RPBE run on migration of O along a Σ3 [1-10](111) symmetric tilt grain boundary in fcc-Cu (remark: the same calculation in r2SCAN missed its lab check) finished: solute segregation energy from the preferred site in bulk copper (negative for binding) = -0.08 eV